First-principles data

PBEsol+D3(BJ) predicts that In4As2NSb (Pm) (remark: doubtful: it includes the strain energy of another functional's geometry) has an energy of mixing from In4As3Sb and In4N3Sb in the Pmm2 structure of 67.19 meV/atom.

GGA-PBE gives Ga substituting for In in LuAu2In (Fm-3m) (1 in 8) a lattice constant a of 6.914 Å, a mean distance from the doped site to its 8 nearest neighbours of 2.926 Å and a change in volume per atom of -0.791 %.

PET-OMAD-S (machine-learned potential) gives YInSc4Al4N10 (P-1) a shear modulus (Hill average) of 135.4 GPa, a Young's modulus (Hill average) of 329.5 GPa, a highest zone-centre vibration of the computed cell of 678.5 cm⁻¹ and an energy of mixing from YSc2Al2N5 and InSc2Al2N5 in the C2/m structure of -1.163 meV/atom.

rev-vdW-DF2 predicts that Cr substituting for W in WMo2 (P-3m1) (11.1% Cr) has a density of states within about 0.4 eV of the Fermi level of 0.632 states/eV per atom.

PBE+D3(BJ) gives a 2D sheet of trigonal zirconium molybdate (P-3m1) (2 layers) an electron affinity of 5.64 eV.

rigid-ion Morse (force field) predicts that the (010) surface of alpha-PbO2-type SnO2 (Pbcn) (11.7 Å film) has a surface energy of 1.94 J/m2.

PBE+D3(BJ) gives a neutral Ti antisite on the Sn site in monoclinic TiSnTe4 (P2/m) (24-atom cell) a density of states within about 0.4 eV of the Fermi level of 0.563 states/eV per atom.

GGA-PBEsol gives the (10-11) surface of hcp Y (P63/mmc) (10.9 Å film) a density of states within about 0.2 eV of the Fermi level of 2.135 states/eV per atom.

SCAN gives a neutral Bi vacancy (next to 3 Ga and 1 In) in InGa2Bi3 (P3m1) (24-atom cell) a density of states within about 0.4 eV of the Fermi level of 0.344 states/eV per atom.

GGA-PBE predicts that a (001)-oriented orthorhombic HfTa2C3 surface (Immm) (19.2 Å film) has a work function of 4.19 eV.

GGA-PBEsol predicts that CdMgAlGa3O8 (R3m) has a density of 5.543 g/cm³, a mean distance to the nearest neighbour of 1.968 Å, a lattice constant a of 5.990 Å, a lattice constant c of 14.48 Å, a mean distance from Ga to its 6 nearest neighbours of 2.005 Å and a mean distance from Al to its 6 nearest neighbours of 1.941 Å.

DFT-LDA gives a 2D sheet of CdI2-type iron(II) iodide (2 layers) (remark: not the ground state) a density of states within about 0.2 eV of the Fermi level of 1.296 states/eV per atom, a spin polarisation near the Fermi level of -99.26 % and a largest spin moment on one atom of 3.450 μB.

PBE+D3(BJ) gives a 2D sheet of rhombohedral Be2PI (R3m) (3 layers) a cleavage energy of 0.52 J/m2.

GGA-PBE gives the (110) surface of chalcopyrite ZnGeP2 (I-42d) (7.7 Å film) an ionization energy of 5.28 eV.

GGA-PBE predicts that In2SiGeO7 (Cm) has a mean electron mass of 0.28 m_e.

PET-OMAD-S (machine-learned potential) predicts that a B dopant on a C site (site 2 of 3) in trigonal SiGe5C6 (P31m) (1 in 18) has a substitution energy of 0.74 eV.